Simulation summary

crystal & symmetry & functional & shift of ³¹P [ppm] & largest span of ³¹P's shielding [ppm] \\
\hline
N3 P1 Si1 & P2$_1$, #4 & GIPAW in r2SCAN-L, on the structure from r2SCAN & -26 & 196 \\